- loss of one Cl atom from adsorbed AlH(CH3)Cl to the surface, forming AlH(CH3)* and Cl*, on Al-terminated Al3Ti(110): harmonic transition-state theory on optB88-vdW//rev-vdW-DF2 (remark: the same calculation in rev-vdW-DF2 missed its lab check on barriers) log10 of the rate constant of the forward reaction in s⁻¹ at 200 °C 10.5, log10 of the rate constant of the forward reaction in s⁻¹ at 300 °C 10.9, log10 of the rate constant of the forward reaction in s⁻¹ at 400 °C 11.2, log10 of the reverse rate coefficient in s⁻¹ per surface site at 300 °C, for unit coverages of the reacting species 12.6, log10 of the reaction probability per incident gas molecule at 300 °C 0.0
- transfer of CH3CH(CH3)NC(CH2)NCH(CH3)CH3 from adsorbed Co(CH3CH(CH3)NC(CH2)NCH(CH3)CH3) onto the Si-terminated CoSi2(111) surface leaving Co as an adatom: harmonic transition-state theory on RPBE//rev-vdW-DF2 (remark: the saddle has no imaginary mode on a rigid slab; DFT didn't follow the whole path; the saddle is mainly another motion than the bond's breaking) log10 of the rate constant of the forward reaction in s⁻¹ at 200 °C 4.9, log10 of the rate constant of the forward reaction in s⁻¹ at 300 °C 6.4, log10 of the rate constant of the forward reaction in s⁻¹ at 400 °C 7.4, log10 of the reverse rate coefficient in s⁻¹ per surface site at 300 °C, for unit coverages of the reacting species 5.2
- decomposition of surface-bound BF3 to surface-bound BF2 and fluorine adatom on Ir(211): harmonic transition-state theory on RPBE//rev-vdW-DF2 (remark: the reactant is unbound in this method, so this means little) log10 of the rate constant of the forward reaction in s⁻¹ at 200 °C 6.4, log10 of the rate constant of the forward reaction in s⁻¹ at 300 °C 7.3, log10 of the rate constant of the forward reaction in s⁻¹ at 400 °C 8.0
- CO* dissociation to C* and O* on the Al/Ir termination of IrAl(110): harmonic transition-state theory on rev-vdW-DF2 (remark: this method missed its lab check on barriers) log10 of the rate constant of the forward reaction in s⁻¹ at 200 °C -17.1, log10 of the rate constant of the forward reaction in s⁻¹ at 300 °C -12.0, log10 of the rate constant of the forward reaction in s⁻¹ at 400 °C -8.4, log10 of the reverse rate coefficient in s⁻¹ per surface site at 300 °C, for unit coverages of the reacting species 1.8, log10 of the reaction probability per incident gas molecule at 300 °C -9.3
- decomposition of surface-bound SiH2OH to surface-bound SiHOH and hydrogen adatom on Mo(110): harmonic transition-state theory on rev-vdW-DF2 (remark: this method missed its lab check on barriers) log10 of the rate constant of the forward reaction in s⁻¹ at 200 °C 12.9, log10 of the rate constant of the forward reaction in s⁻¹ at 300 °C 13.0, log10 of the rate constant of the forward reaction in s⁻¹ at 400 °C 13.1, log10 of the reverse rate coefficient in s⁻¹ per surface site at 300 °C, for unit coverages of the reacting species 8.7
- HCOOH* → COOH* + H* on Ru(0001) precovered with 9.8 CO/nm², surface cell area 1.02 nm²: harmonic transition-state theory on optB88-vdW//rev-vdW-DF2 (remark: the same calculation in rev-vdW-DF2 missed its lab check on clean surfaces' barriers) log10 of the rate constant of the forward reaction in s⁻¹ at 200 °C 0.8, log10 of the rate constant of the forward reaction in s⁻¹ at 300 °C 2.8, log10 of the rate constant of the forward reaction in s⁻¹ at 400 °C 4.2, log10 of the reverse rate coefficient in s⁻¹ per surface site at 300 °C, for unit coverages of the reacting species 3.0
- the reaction HCHO* → CH2* + O* on Ni(111): harmonic transition-state theory on RPBE//rev-vdW-DF2 log10 of the rate constant of the forward reaction in s⁻¹ at 200 °C 3.6, log10 of the rate constant of the forward reaction in s⁻¹ at 300 °C 5.2, log10 of the rate constant of the forward reaction in s⁻¹ at 400 °C 6.4, log10 of the reverse rate coefficient in s⁻¹ per surface site at 300 °C, for unit coverages of the reacting species 1.1, log10 of the reaction probability per incident gas molecule at 300 °C -10.4
- formation of SiCl2* and an adsorbed bromine atom from SiBrCl2* on silicon-terminated C49-type TiSi2(021) (Miller indices for a < c < b): harmonic transition-state theory on r²SCAN+rVV10//rev-vdW-DF2 (remark: the same calculation in rev-vdW-DF2 missed its lab check on barriers) log10 of the rate constant of the forward reaction in s⁻¹ at 200 °C 7.9, log10 of the rate constant of the forward reaction in s⁻¹ at 300 °C 8.8, log10 of the rate constant of the forward reaction in s⁻¹ at 400 °C 9.4, log10 of the reverse rate coefficient in s⁻¹ per surface site at 300 °C, for unit coverages of the reacting species 2.0